N3Nb4 (#139), Hf atom occupying a Nb lattice site, most favorable crystallographically distinct site | optB86b-vdW on r2SCAN geometries (remark: not checked against measurements) | defect formation energy of dissolved Hf, chemical potentials fixed by bulk Hf and bulk Nb -1.05 eV
NW (#221), Ge atom occupying a N lattice site, chemical-potential range limited by precipitation of the pure elements or by vacancies forming spontaneously, without other compounds as competing phases | optB86b-vdW on r2SCAN geometries (remark: not checked against measurements) | Ge impurity formation energy in the W-rich limit, referenced to bulk Ge 3.85 eV | Ge impurity formation energy in the N-rich limit, referenced to bulk Ge 4.94 eV
Ni3Si (#221), Ta atom occupying a Ni lattice site, chemical-potential range limited by precipitation of the pure elements or by vacancies forming spontaneously, without other compounds as competing phases | PBEsol on r2SCAN geometries (remark: not checked against measurements) | Ta impurity formation energy in the Ni-rich limit, referenced to bulk Ta 1.11 eV | Ta impurity formation energy in the Si-rich limit, referenced to bulk Ta 0.41 eV
CW (#187), interstitial S, lowest-energy site, S referenced to H2S with H2 as by-product | PBEsol on rescaled r2SCAN geometries (remark: not checked against measurements) | energy of solution ΔE_sol (ZPE not included) 5.86 eV | energy of dissolution (r2SCAN ZPVE included) 5.82 eV
MoSi2 (I4/mmm), F trapped at a vacancy of Si, F next to 1 Mo and 4 Si, including the vacancy's formation, F taken from F2 gas, removed Si referred to the pure element | r2SCAN (remark: not checked against measurements; vacancy energies converge slowly with the cell's size in this crystal) | energy of solution ΔE_sol (ZPE not included) 0.53 eV | E_sol (with ZPE) 0.54 eV
NiSi2 (#225), Mo atom occupying a Ni lattice site | PBEsol on r2SCAN geometries (remark: not checked against measurements) | defect formation energy of dissolved Mo, chemical potentials fixed by bulk Mo and bulk Ni 1.67 eV
added Ti atom in a-Si4O5N2, in charge state +2, EF = (E_VBM + E_CBM)/2, averaged over the most favourable site per cell | r2SCAN (remark: not checked against measurements; a learned potential made the glass; charge or spin leaves the guest in some cells) | incorporation energy with respect to bulk Ti 1.49 eV | solution energy (atomic Ti reference) -3.15 eV
IrSi (#62), Li atom occupying an Ir lattice site | PBEsol on r2SCAN geometries (remark: not checked against measurements) | defect formation energy of dissolved Li, chemical potentials fixed by bulk Li and bulk Ir 0.52 eV
added Ta atom in a-Si3N4, charge state q = 0, lowest-energy site per supercell, averaged over supercells | r2SCAN+rVV10 on r2SCAN geometries (remark: not checked against measurements; a learned potential made the glass; the guest binds to a flaw of the glass in some cells; charge or spin leaves the guest in some cells) | incorporation energy with respect to bulk Ta 1.38 eV | solution energy (atomic Ta reference) -6.92 eV
an extra Co atom in amorphous Na2Si2O5, charge -1, Fermi level at mid-gap, mean over cells' lowest sites | DD-PBE0 on r2SCAN geometries (remark: not checked against measurements; a learned potential made the glass) | solution energy (atomic Co reference) 1.76 eV
N2TaTi (#141), H bound to the Ta vacancy, H coordinated to 1 N, one Ti atom shifted from its own site onto the Ta sublattice, vacancy formation energy included, H referenced to H2 gas and removed Ta to elemental Ta | r2SCAN+rVV10 on rescaled r2SCAN geometries (remark: not checked against measurements; the real crystal is probably full of vacancies, unlike this ideal one) | energy of solution ΔE_sol (ZPE not included) 0.38 eV | energy of dissolution (r2SCAN ZPVE included) 0.55 eV
an extra La atom in silicon-rich hydrogenated amorphous silicon nitride (SiN:H) with 13% H, charge +3, Fermi level at mid-gap, mean over cells' lowest sites | HSE06 on r2SCAN geometries (remark: not checked against measurements; the glass is a bond-switching model) | solution energy (atomic La reference) -3.24 eV
N6Ta5 (#193), interstitial Rh | RPBE on r2SCAN geometries (remark: not checked against measurements) | E_sol(Rh) vs. bulk Rh 4.07 eV
amorphous MgAl2O4, one He atom, at one cell's lowest site, centred 2.4 Å from the nearest atom of the undisturbed glass, closest contact He to O 2.46 Å | r2SCAN+rVV10 (remark: not checked against measurements; a learned potential made the glass) | solution energy (relative to the free gas, negative if bound) 0.27 eV | solution-energy zero-point correction ΔE_ZPE 0.06 eV
NTa (#189), Zr atom occupying a Ta lattice site, most favorable crystallographically distinct site | PBEsol on r2SCAN geometries (remark: not checked against measurements; may not be converged with the cell's size) | defect formation energy of dissolved Zr, chemical potentials fixed by bulk Zr and bulk Ta -1.37 eV
Si2Ti (#63), Sb atom occupying a Ti lattice site | optB86b-vdW on r2SCAN geometries (remark: not checked against measurements) | defect formation energy of dissolved Sb, chemical potentials fixed by bulk Sb and bulk Ti 6.16 eV
Si2Zr (#63), Y atom occupying a Si lattice site, most favorable crystallographically distinct site | optB86b-vdW on r2SCAN geometries (remark: not checked against measurements) | defect formation energy of dissolved Y, chemical potentials fixed by bulk Y and bulk Si 1.85 eV
amorphous SiOₓ with x = 1.75 (modelled as Si40O70), one N2 molecule, at one cell's lowest site, centred 3.05 Å from the nearest atom of the undisturbed glass, closest contact N to O 3.08 Å | PBE0-D3(BJ) on r2SCAN+rVV10 geometries (remark: not checked against measurements; the glass is a bond-switching model) | solution energy (relative to the free gas, negative if bound) -0.25 eV
added Nb atom in a-Ni50Ta50, relaxation started from the biggest holes in the network, averaged over sites | PBEsol on r2SCAN geometries (remark: not checked against measurements; a learned potential made the glass) | incorporation energy with respect to bulk Nb 0.55 eV
NbB2 (P6/mmm), F trapped at a vacancy of Nb, F next to 1 B, host B displaced off the lattice sites, including the vacancy's formation, F taken from F2 gas, removed Nb referred to the pure element | r2SCAN+rVV10 on rescaled r2SCAN geometries (remark: not checked against measurements; the real crystal is probably full of vacancies, unlike this ideal one) | energy of solution ΔE_sol (ZPE not included) 1.25 eV | energy of dissolution (r2SCAN ZPVE included) 1.31 eV
Al3Ru2 (#139), Pd atom occupying an Al lattice site, lowest-energy inequivalent site, rich limits bounded by the elemental phases or spontaneous vacancy formation, competing compounds not considered | RPBE on r2SCAN geometries (remark: not checked against measurements) | Pd impurity formation energy in the Ru-rich limit, referenced to bulk Pd 0.41 eV | Pd impurity formation energy in the Al-rich limit, referenced to bulk Pd 1.53 eV
one additional Ir atom in an sp²-bonded amorphous BN network, charge state q = 0, lowest-energy site per supercell, averaged over supercells | HSE06 on r2SCAN geometries (remark: not checked against measurements; the glass is a bond-switching model; the guest binds to a flaw of the glass in some cells; the glass settled further in some cells) | solution energy (atomic Ir reference) -4.33 eV
AlN2Ti (#141), interstitial Be, chemically ordered alloy | RPBE on r2SCAN geometries (remark: not checked against measurements) | E_sol(Be) vs. bulk Be 4.09 eV
added Mo atom in a-Ge2As3Se5, in charge state +1, EF = (E_VBM + E_CBM)/2, averaged over the most favourable site per cell | PBEsol on r2SCAN geometries (remark: not checked against measurements; a learned potential made the glass; the guest binds to a flaw of the glass in some cells) | incorporation energy with respect to bulk Mo 0.81 eV | solution energy (atomic Mo reference) -6.31 eV